{"compound": "Co3Si5P", "space_group": "P-3m1, no. 164", "system": "compare: mixture", "method": "LDA against the same mixture relaxed again", "formation energy with respect to competing phases (LDA) [meV atom⁻¹]": 36}